First-principles data

HSE06 on r2SCAN geometries gives an O atom (bonded to 1 In and 2 Ga; 2.60 Å from the defect) at an O vacancy holding one H (charge -1; as H on metal; the missing O was bonded to 3 Ga; nearest metals Ga at 2.0 Å, Ga at 2.0 Å, Ga at 2.6 Å, In at 3.2 Å and Ga at 3.3 Å) in amorphous InGaO_x (In/Ga = 1/2) (remark: such values missed their lab check; a learned potential made the glass; metals trap two of the electrons, and in HSE06 such forms are almost never as stable as charge +1) a ¹⁷O quadrupole coupling C_Q (eQV_zz/h) of 5.20 MHz. DFT (r2SCAN) predicts that an O atom (bonded to 2 In, 1 Ga and 1 Zn; 2.68 Å from the defect) at an O vacancy holding two H (charge 0; as one H on metal and a hydroxyl; the missing O was bonded to 3 In; nearest metals In at 2.0 Å, In at 2.2 Å, In at 2.3 Å, Zn at 3.0 Å and In at 3.2 Å) in InGaZnO4 with an amorphous structure (remark: such values missed their lab check; a learned potential made the glass; includes a lasting rearrangement of the glass) has a ¹⁷O quadrupole coupling C_Q (eQV_zz/h) of 1.74 MHz and an EFG asymmetry parameter η of 0.50. DFT (r2SCAN) gives an O atom (bonded to 1 In and 2 Ga; 3.87 Å from the defect) at an O vacancy (charge 0; the missing O was bonded to 1 In and 2 Ga; nearest metals Ga at 1.8 Å, In at 1.8 Å, Ga at 2.6 Å, Ga at 3.3 Å and Ga at 3.3 Å) in amorphous phase of In-Ga-Zn-O with 1:4:1 cation stoichiometry (remark: such values missed their lab check; a learned potential made the glass) a ¹⁷O quadrupole coupling C_Q (eQV_zz/h) of 5.79 MHz and an EFG asymmetry parameter η of 0.14. DFT (r2SCAN) gives an O atom (bonded to 3 In and 1 Ga at 1.94 to 2.25 Å) in amorphous InGaO_x (In/Ga = 1/1) (quenched sample no. 8, free of defects) (remark: such values missed their lab check; a learned potential made the glass; the sign means little, as η is near 1) a ¹⁷O quadrupole coupling C_Q (eQV_zz/h) of -2.15 MHz and an EFG asymmetry parameter η of 0.91. DFT (r2SCAN) predicts that an O atom (bonded to 3 In; 3.27 Å from the defect) at interstitial H (charge +1; as a hydroxyl; nearest metals Zn at 2.4 Å, Zn at 2.4 Å, In at 2.6 Å, Ga at 2.7 Å and In at 2.9 Å) in amorphous phase of In-Ga-Zn-O with 5:1:6 cation stoichiometry (remark: such values missed their lab check; a learned potential made the glass) has a ¹⁷O quadrupole coupling C_Q (eQV_zz/h) of 4.79 MHz and an EFG asymmetry parameter η of 0.76. HSE06 on r2SCAN geometries predicts that an O atom (bonded to 1 In, 1 Ga and 1 Zn; 2.64 Å from the defect) at interstitial H (charge +1; as a hydroxyl; nearest metals Ga at 2.3 Å, Zn at 2.5 Å, In at 2.6 Å, Ga at 3.0 Å and In at 3.2 Å) in amorphous phase of In-Ga-Zn-O with 2:3:1 cation stoichiometry (remark: such values missed their lab check; a learned potential made the glass; the sign means little, as η is near 1) has a ¹⁷O quadrupole coupling C_Q (eQV_zz/h) of 4.14 MHz. LAK on r2SCAN geometries predicts that an O atom (neighbours Ga at 1.96 Å (which has 5 O), Zn at 1.98 Å (4 O), Zn at 2.13 Å (5 O), In at 2.14 Å (6 O); 2.62 Å from the defect) at interstitial H (charge -1; as H on metal; nearest metals Ga at 1.6 Å, In at 2.6 Å, Ga at 2.7 Å, Zn at 2.7 Å and Ga at 2.8 Å) in amorphous phase of In-Ga-Zn-O with 2:1:1 cation stoichiometry (remark: such values missed their lab check; a learned potential made the glass; usually not the lowest form at this charge) has a ¹⁷O quadrupole coupling C_Q (eQV_zz/h) of 2.49 MHz and an EFG asymmetry parameter η of 0.54. LAK on r2SCAN geometries predicts that an O atom (bonded to 2 In and 2 Ga; 3.84 Å from the defect) at an O vacancy holding two H (charge +2; as one H on metal and a hydroxyl; the missing O was bonded to 3 Ga; nearest metals Ga at 1.9 Å, Ga at 1.9 Å, Ga at 3.1 Å, Ga at 3.8 Å and Ga at 3.9 Å) in amorphous InGaO_x (In/Ga = 1/5) (remark: such values missed their lab check; a learned potential made the glass) has a ¹⁷O quadrupole coupling C_Q (eQV_zz/h) of 2.62 MHz. LAK on r2SCAN geometries gives an O atom (bonded to 2 In and 2 Ga; 3.06 Å from the defect) at interstitial H (charge +1; as a hydroxyl; nearest metals Ga at 2.5 Å, Ga at 2.5 Å, Zn at 2.9 Å, In at 3.0 Å and In at 3.9 Å) in amorphous phase of In-Ga-Zn-O with 1:2:1 cation stoichiometry (remark: such values missed their lab check; a learned potential made the glass) a ¹⁷O quadrupole coupling C_Q (eQV_zz/h) of -2.64 MHz. DFT (r2SCAN) predicts that an O atom (bonded to 2 Ga and 1 Zn; 3.37 Å from the defect) at an O vacancy (charge +2; the missing O was bonded to 3 Ga; nearest metals Ga at 2.0 Å, Ga at 2.2 Å, Ga at 2.2 Å, Ga at 3.1 Å and Ga at 3.6 Å) in amorphous GaZnO_x (Ga/Zn = 5/1) (remark: such values missed their lab check; a learned potential made the glass) has a ¹⁷O quadrupole coupling C_Q (eQV_zz/h) of 5.18 MHz and an EFG asymmetry parameter η of 0.14. DFT (r2SCAN) predicts that an O atom (bonded to 1 In and 3 Zn; 3.96 Å from the defect) at interstitial H (charge +1; as a hydroxyl; nearest metals Zn at 2.3 Å, Zn at 2.4 Å, In at 2.5 Å, In at 2.7 Å and Zn at 2.9 Å) in amorphous In-Zn oxide (In:Zn = 1:5) (remark: such values missed their lab check; a learned potential made the glass) has a ¹⁷O quadrupole coupling C_Q (eQV_zz/h) of 2.34 MHz and an EFG asymmetry parameter η of 0.47. LAK on r2SCAN geometries predicts that an O atom (bonded to 2 In and 2 Zn; 3.42 Å from the defect) at interstitial H (charge -1; as a hydroxyl; nearest metals Zn at 2.4 Å, In at 2.6 Å, In at 2.7 Å, Zn at 2.8 Å and In at 2.9 Å) in amorphous InZnO_x (In/Zn = 2/1) (remark: such values missed their lab check; a learned potential made the glass; it may ionize in a larger cell; metals trap two of the electrons, and in HSE06 such forms are almost never as stable as charge +1; includes a lasting rearrangement of the glass) has a ¹⁷O quadrupole coupling C_Q (eQV_zz/h) of -1.40 MHz. DFT (r2SCAN) predicts that an O atom (bonded to 1 Ga and 2 Zn; 3.18 Å from the defect) at an O vacancy holding one H (charge +1; as H on metal; the missing O was bonded to 4 Zn; nearest metals Zn at 1.9 Å, Zn at 2.0 Å, Zn at 2.0 Å, Zn at 2.4 Å and Zn at 3.1 Å) in amorphous GaZnO_x (Ga/Zn = 1/5) (remark: such values missed their lab check; a learned potential made the glass) has a ¹⁷O quadrupole coupling C_Q (eQV_zz/h) of 4.68 MHz and an EFG asymmetry parameter η of 0.24. HSE06 on r2SCAN geometries gives an O atom (bonded to 2 Ga and 1 Zn at 1.83 to 1.91 Å) in amorphous GaZnO_x (Ga/Zn = 1/1) (quenched sample no. 8, free of defects) (remark: such values missed their lab check; a learned potential made the glass) a ¹⁷O quadrupole coupling C_Q (eQV_zz/h) of 4.58 MHz. HSE06 on r2SCAN geometries predicts that an O atom (bonded to 3 In; to 2 In and 1 Zn without the defect; 2.13 Å from the defect) at interstitial H (charge -1; as H on metal; nearest metals Zn at 1.6 Å, In at 1.9 Å, In at 3.0 Å, In at 3.4 Å and In at 3.5 Å) in amorphous phase of In-Ga-Zn-O with 3:1:1 cation stoichiometry (remark: such values missed their lab check; a learned potential made the glass; usually not the lowest form at this charge) has a ¹⁷O quadrupole coupling C_Q (eQV_zz/h) of 4.24 MHz. DFT (r2SCAN) predicts that an O atom (bonded to 2 In and 1 Zn at 1.99 to 2.14 Å) in amorphous InZnO_x (In/Zn = 1/1) (quenched sample no. 5, free of defects) (remark: such values missed their lab check; a learned potential made the glass) has a ¹⁷O quadrupole coupling C_Q (eQV_zz/h) of 5.04 MHz and an EFG asymmetry parameter η of 0.37.